adsorbate-free Si(100) with tilted dimers in a p(2×2) arrangement, band of the N-C stretch of CH2 bonded to C and N (mixed with the rock of CH3 bonded to C; the lower in wavenumber of 2 such; 2 modes per cell) at the reacting site after the step Hf(NEtMe)4 → Hf(NEtMe)3* + NEtMe*, in-plane cell area of 1.2 nm²
functional: r2SCAN+rVV10
remark: the product may have lower forms
intensity-weighted harmonic frequency ΣI_iω_i/ΣI_i: 856 1/cm
harmonic wavenumber ν̃ of the deuterated analogue (D instead of H): 728 1/cm

α-cristobalite SiO2(101) with 4.9 NH2 per nm², band of the bend of NH bonded to two Si (one mode per cell) at the reacting site after the step N-H* + SiMe3(NMe2) → N-SiMe3* + HNMe2, 1.6 nm² cell
functional: r2SCAN+rVV10
remark: such values missed their lab check in r2SCAN+rVV10; one of several forms of this termination; the product may have lower forms
harmonic wavenumber: 1219 1/cm